Calculated properties

Q: What does r2SCAN give for Ag₃K₂O₆Rb (space group No. 10)?
A: The incompressibility is 53 GPa.

Task: estimate the r2SCAN result for a substitutional tellurium impurity at the selenium site (TeSe) (next to 2 Pd and 1 Sn) in PdSe₄Sn (space group No. 12) (substituted fraction x = 1/24) (remark: doubtful: it includes the strain energy of another functional's geometry).
Answer: substitutional energy 0.18 eV

Q: What does HSE06 give for the CZr₂ (112̄0) surface (space group No. 166) (film thickness 5.0 Å)?
A: The calculated E_gap is 0.00 eV.

Task: estimate the r2SCAN result for neutral interstitial gold (Auᵢ) in Au₇Ni (space group No. 225) (Ni-rich environment, 32 atoms per supercell).
Answer: formation energy 1.95 eV

Q: What does r2SCAN give for a substitutional oxygen impurity at the hydrogen site (OH) in Cs₂H₆LiMn (space group No. 164) (16.7% O doping)?
A: The lattice parameter a is 6.305 Å, the length of lattice vector c is 4.960 Å, the d_avg (doped site to nearest atom) is 1.794 Å and the atomic volume change ΔΩ/Ω0 is 2.096 %.

Task: estimate the optB88-vdW result for Ca2HFBr2 (space group P-4m2).
Answer: elastic stiffness coefficient c44 22.13 GPa, ν (Hill average) 0.225, longitudinal wave speed cL in a polycrystal 3.990 km/s, S-wave velocity of the polycrystalline material 2.377 km/s and Debye temperature derived from elastic moduli 289.0 K

Task: estimate the rVV10 result for a two-dimensional structure of GeI₂ (space group No. 166) (thickness 1 layer).
Answer: cleavage energy 0.28 J m⁻²

Task: estimate the r2SCAN result for a substitutional gallium impurity at the silicon site (GaSi) (site 2 of 2) in BaSi₂ (space group No. 166) (substituted fraction x = 1/16).
Answer: average DOS within approximately ±0.4 eV of the Fermi level 0.328 states/eV per atom